First-principles data

[DFT (r2SCAN)] ScMnGa5 [P4/mmm, no. 123]: energy of formation = -0.36 eV/atom